With PET-OMat-S (machine-learned potential), we obtain for Cd3Mg2SeTe4 in Cm, monoclinic (-1.5% axial strain in the [010] direction) an energy relative to the unstrained cell of 0.970 meV/atom and a uniaxial stress, positive in tension of -0.598 GPa.

Calculations on InSbSeTe2 in R3m, rhombohedral (+1.5% axial strain in the [1-100] direction) with PBE+D3(BJ) yield an energy relative to the unstrained cell of 1.094 meV/atom and a uniaxial stress, positive in tension of 0.806 GPa.

Calculations on NiCo3Fe4 in Cmmm, orthorhombic (biaxially strained by -0.5% in the (001) plane) with MEAM (force field) yield an energy relative to the unstrained cell of 0.761 meV/atom and a mean in-plane stress, positive in tension of -2.119 GPa.

Calculations on W3MoO12 in Pmm2 (-1.5% uniaxial strain along [001]) with PBEsol yield an energy relative to the unstrained cell of 2.149 meV/atom and a uniaxial stress, positive in tension of -3.179 GPa.

With PET-MAD-S 1.6+D3(BJ) (machine-learned potential), we obtain for wurtzite GaSb (biaxially strained by +3.6% in the (0001) plane) an energy relative to the unstrained cell of 26.51 meV/atom and a mean in-plane stress, positive in tension of 3.906 GPa.

Calculations on VTaO5 in Pnma, orthorhombic (biaxially strained by -1.2% in the (001) plane) with PET-OMat-S+D3(BJ) (machine-learned potential) yield an energy relative to the unstrained cell of 2.338 meV/atom and a mean in-plane stress, positive in tension of -1.845 GPa.

Calculations on trigonal Te (+1% axial strain in the [1-100] direction) with PBE+D3 yield an energy relative to the unstrained cell of 0.300 meV/atom and a uniaxial stress, positive in tension of 0.224 GPa.

Calculations on BiBaLi in P-62m, hexagonal (-1% axial strain in the [0001] direction) with PBE yield an energy relative to the unstrained cell of 0.495 meV/atom and a uniaxial stress, positive in tension of -0.435 GPa.